Calculated properties

* gas-phase ion-pair dissociation e⁻ + RuFCl3 → RuFCl2⁺ + Cl⁻ + e⁻: r2SCAN-D4//ωB97X-D3(BJ) (remark: not checked against measurements; a ground state's spin is unsure) reaction threshold energy from thermochemistry at 0 K 8.47 eV
* BN (space group F-43m), H_i: r2SCAN with HSE06 band edges (remark: a charge may not be stable; the host's gap may be too narrow; not checked against measurements) E(+/0) - E_VBM 3.92 eV, E_CBM - E(+/0) 1.87 eV, E(0/−) - E_VBM 4.14 eV, E_CBM - E(0/−) 1.65 eV
* reaction Ni(CH2CHCH)(Cp)* → Ni(Cp)* + CH2CHCH* on Ni/Si-terminated NiSi(111): optB88-vdW//rev-vdW-DF2 (remark: the same calculation in rev-vdW-DF2 missed its lab check) forward barrier Ea,fwd, referenced to the adsorbed reactant 0.44 eV
* CuInP2S6-structured CuInP2S6 in the monolayer limit, biaxial strain: +2%, relaxed, initial structure: polar, dipole: up: r2SCAN+rVV10 (remark: not checked against measurements) shortest In–S interatomic distance for In with 6 neighbours 2.60 angstrom, largest In-S separation within the 6-atom coordination shell of In 2.77 angstrom, Cu-S distance (Cu with 3 neighbors) 2.24 Å
* aqueous reaction HOOCCOOH + Zn(OH)(OZn(OH)(H2O)2)(H2O)2 → Zn(OH)(OC(O)(C(O)(OH)))(H2O)2 + Zn(OH)2(H2O)2, 1 mol dm⁻³ in pure water, undissociated forms, no explicit solvent: DLPNO-CCSD(T)/CBS//B3LYP-D4 plus ωB97M-V/SMD solvation (remark: checked against only a few measurements) free energy of reaction ΔGr (T = 25 °C) -22.1 kJ mol⁻¹
* 2H-WSe2, Ta_i: r2SCAN+rVV10 with HSE06 band edges (remark: a lower state may be missing; spin-orbit coupling matters here, and is left out; less sure for a partly filled d or f shell; a charge may not be stable) E(3+/2+) - E_VBM 0.04 eV, E_CBM - E(3+/2+) 1.46 eV, E(0/2−) - E_VBM 1.32 eV, E_CBM - E(0/2−) 0.19 eV
* clean (110)-oriented RuAl surface, C atom (in C8H10O2Ru; bonded to 2 H, C and Ru; one of 2 alike) of reacted tricarbonyl(2,3-dimethylbutadiene)ruthenium (split into C8H10O2Ru (on Al and Ru) and CO (on Ru)), coverage 1.00 × 10¹⁴ cm⁻²: PBEsol ΔSCF on r2SCAN+rVV10 geometries (remark: its lab check passed, but had no case like this; other products may be lower; a charge-transfer final state, so the main line may lie higher) binding energy Eb of the carbon 1s level with respect to the Fermi energy after calibration to one experimental line 283.49 eV
* α-quartz SiO2 (space group P3221), Sc on Si's site, net spin 1 μB at charge 0 and 0 μB at charge -1: r2SCAN + one-dimensional multiphonon theory with HSE06 coupling (remark: from an extrapolated curve; other routes probably dominate; near or past the s-wave limit, so it only shows fast capture; such values missed their lab check badly, and real capture can be far faster) hole capture cross section by direct multiphonon emission at 300 K for the defect in charge state -1 4.8e-13 cm²